r²SCAN ΔSCF on r²SCAN+rVV10 geometries predicts that an S atom (in C2H5S; bonded to C, and to Si of the surface; accepting an H bond from O) of the adsorbed product of the step OH* + EtSH → SEt* + H2O on OH-terminated α-cristobalite SiO2(101) bearing 4.9 single Si–OH groups per square nanometer (coverage = 0.61/nm2) (remark: its lab check passed, but had no case like this; the product may have lower forms) has a core-level S 2p3/2 binding energy (from the vacuum level of the adsorbate-free surface, calibrated to one measured line) of 168.51 eV.